Simulation summary

compound, case, theory, remark, Bader charge of the reacting Al atom at the transition state [e], Bader charge of the reacting O atom at the transition state [e], Bader charge of the reacting C atom at the transition state [e], Bader charge of the reacting I atom at the transition state [e]
bare amorphous Al2O3, "etch step CF3I(g) → CF3 (on 1 O) + I (on 1 Al), with the surface's O-Al and O-Al formed, and O-Al parted (CF3I breaking its C-I bond), 1.11 nm² cell", r2SCAN+rVV10, one patch of a glass that a learned potential made; charges from the smooth valence density, 2.42, -1.66, 2.56, -0.62